monoclinic HfZr$_5$C$_3$O$_2$ (Cm, No. 8) by HSE06 -> DOS near E$_F$ (about ±0.4 eV) 0.234 states/eV per atom, ΔH$_{mix}$ relative to Zr$_6$C$_3$O$_2$ (C2/m) and Hf$_6$C$_3$O$_2$ (C2/m) -3.282 meV/atom
orthorhombic Y$_2$Ni$_4$ZnGe$_3$ (C222, No. 21) by PBEsol -> DOS near E$_F$ (about ±0.4 eV) 0.667 states/eV per atom
tetragonal Pt (platinum) (I4/mmm, No. 139), substitutional gold dopant, on 1 of 32 sublattice sites by rMS-RPBEl -> DOS near E$_F$ (about ±0.4 eV) 1.049 states/eV per atom
cubic CeAgCd$_2$ (Fm$\bar{3}$m, No. 225), neutral silver-on-cadmium antisite, supercell size: 32 atoms by TM -> DOS near E$_F$ (about ±0.4 eV) 1.040 states/eV per atom, DOS spin polarization near E$_F$ 46.07 %, total magnetic moment per cell 8.303 μ_B, maximum spin magnetic moment on a single atom 0.901 μ_B
Mg3La4Zn (P4/mmm), neutral Zn-on-La antisite (14-fold site), 32-atom cell by HSE06 -> DOS near E$_F$ (about ±0.4 eV) 0.819 states/eV per atom
rhombohedral LaScRu$_2$O$_6$ (R3, No. 146) by PBEsol -> DOS near E$_F$ (about ±0.4 eV) 0.536 states/eV per atom, DOS spin polarization near E$_F$ -40.33 %, maximum spin magnetic moment on a single atom 0.674 μ_B
hexagonal Pd$_2$InSb (P$\bar{6}$m2, No. 187), bismuth at the antimony position, on 1 of 8 sublattice sites by rMS-RPBEl -> DOS near E$_F$ (about ±0.4 eV) 0.458 states/eV per atom
rhombohedral Ti$_5$In$_2$N$_3$ (R$\bar{3}$m, No. 166), zinc at the indium position, on 1 of 8 sublattice sites by N12 -> DOS near E$_F$ (about ±0.4 eV) 0.528 states/eV per atom